{"compound": "gaseous W(O)H", "system": "name: hydridooxotungsten", "method": "B2GP-PLYP-D3(BJ)//ωB97X-D3(BJ)", "remark": "not checked against measurements; spin-contaminated", "adiabatic electron affinity E_ea [eV]": 1.38, "vertical electron detachment energy of the anion [eV]": 1.38}
{"compound": "reaction H₂O + Si(OH)₃(CH₂Cl) → CH₃Cl + Si(OH)₄ in aqueous solution", "system": "undissociated molecules at 1 mol/L in pure water, no explicit solvent", "method": "DLPNO-CCSD(T)/CBS//B3LYP-D4 plus ωB97M-V/SMD solvation", "remark": "checked against only a few measurements", "reaction Gibbs energy Δ_rG at 25 °C [kJ mol⁻¹]": -112.6}
{"compound": "W(CO)₆ adsorbate on a fluorinated wurtzite-type ZnO(101̄0) slab, 11.9 F atoms/nm²", "system": "coverage 0.75 per nm², intact", "method": "HSE06-D3//r²SCAN+rVV10", "remark": "not checked against measurements; the surface is metastable, as it has a lower form", "electronic adsorption energy ΔE_ads, exothermic negative [eV]": -0.71}
{"compound": "amorphous In-Ga-Zn oxide (In:Ga:Zn = 3:1:1)", "system": "In atom (bonded to 6 O; 2.09 Å from the defect) at an O vacancy holding one H (charge +1; as H on metal; the missing O was bonded to 3 In; nearest metals In at 2.1 Å, In at 2.1 Å, In at 2.1 Å, Ga at 3.5 Å and In at 3.8 Å)", "method": "r²SCAN", "remark": "such values missed their lab check, which had only other elements; a learned potential made the glass", "¹¹⁵In NQCC (C_Q) [MHz]": 161, "electric field gradient asymmetry parameter": 0.66}
{"compound": "bare a-InGaZnO₄ surface", "system": "In atom (in C4H10In; bonded to 2 C, and to 2 O of the surface) of reacted InEt3 (split into C4H10In (on O) and C2H5 (on In)), coverage 0.86 per nm²", "method": "PBEsol ΔSCF on r²SCAN+rVV10 geometries", "remark": "its lab check passed, but had no case like this; one small patch, and a learned potential made the glass; other products may be lower", "In 3d5/2 chemical shift referenced to the substrate's own In 3d5/2 line [eV]": -0.15}
{"compound": "perovskite SrTiO₃:Zr (1 Zr_Ti per 4 f.u.)", "system": "(110) film at -2% biaxial strain, space group P1, pseudocubic axes a ≤ b, single domain at 0 K and fixed strain", "method": "r²SCAN+rVV10 with PBEsol's Born charges and ε∞", "remark": "this method missed its lab check; for one orientation of the dopants; the cell is polar, so this may be a frozen ferroelectric's response; omits the quantum motion that keeps real SrTiO3 non-polar", "⟨ε_s⟩": 136, "static k value in the film thickness direction": 64.9, "static dielectric constant along a": 83.2, "zero-frequency dielectric constant for E ∥ b": 81.8, "c-axis static κ": 243}
{"compound": "gas-phase reaction MoO2F → MoOF + O", "method": "ωB97M-V//PBE0-D3(BJ)", "remark": "not checked against measurements", "ΔH_rxn at 298 K [kJ mol⁻¹]": 594.0}
{"compound": "the gas-phase dissociative electron attachment e⁻ + MoCpBr → MoBr + Cp⁻", "method": "ωB97M-V//ωB97X-D3(BJ)", "remark": "not checked against measurements", "thermochemical threshold E_th(0 K) [eV]": 2.00}
{"compound": "Mo(111) surface with adsorbed single Mo atoms", "system": "1.2 nm² cell", "method": "optB88-vdW//rev-vdW-DF2", "remark": "not checked against measurements; lies above a mixture of thinner and denser layers in rev-vdW-DF2", "average formation energy per adsorbate at a coverage of 3.3 nm⁻², relative to bulk Mo [eV]": 0.13, "average formation energy per adsorbate at a coverage of 7.5 nm⁻², relative to bulk Mo [eV]": 0.05, "average formation energy per adsorbate at a coverage of 9.2 nm⁻², relative to bulk Mo [eV]": 0.13, "average formation energy per adsorbate at a coverage of 11.6 nm⁻², relative to bulk Mo [eV]": 0.03, "average formation energy per adsorbate at a coverage of 13.3 nm⁻², relative to bulk Mo [eV]": 0.05}
{"compound": "the aqueous cleavage of the Al-N bond of [Al(OH)3-NH2]⁻ (a cluster model of AlN in an alkali) by HF", "system": "3 further explicit waters, etchant at 1 mol/L, a path on which the metal first binds the new group", "method": "PBE0-D3(BJ)/SMD//B3LYP-D4", "remark": "this method missed its lab check; includes the metal's uptake of water; the metal may hold too few waters", "ΔG of the reactant complex vs. separated reactants (25 °C) [kJ mol⁻¹]": -68.0, "Gibbs free energy change at 25 °C from the separated reactants to transition state 1 (Al-F bond-forming step) [kJ mol⁻¹]": -58.8, "relative free energy of the pre-cleavage intermediate carrying a new non-aqua ligand on the metal (25 °C, sum of isolated reactants set to zero) [kJ mol⁻¹]": -102.9, "ΔG‡(TS2) with respect to the separated reactants for Al–N bond scission at 25 °C [kJ mol⁻¹]": -91.9, "free energy of the product complex with respect to the isolated reactants at 25 °C [kJ mol⁻¹]": -105.6}
{"compound": "tetragonal tungsten silicide", "space_group": "I4/mmm, No. 139", "system": "C11b structure, under a constant hydrostatic pressure of 4 GPa, in tension along [001], other stresses relaxed, stress and strain counted from the hydrostatic state", "method": "PBEsol", "true stress at 1% elongation [GPa]": 5.36, "true stress at 2.5% elongation [GPa]": 12.4, "true stress at 5% elongation [GPa]": 21.9, "true stress at 7.5% elongation [GPa]": 29.2}
{"compound": "first intermediate in the aqueous cleavage of the Si-O bond of Si(OH)3-OSiH3 (a cluster model of SiO2) by water (helped by acetic acid)", "system": "3 further explicit waters, etchant at 1 mol/L, associative path; at this point: adduct", "method": "B3LYP-D4/C-PCM", "Si–O(leaving group) distance [Å]": 1.707}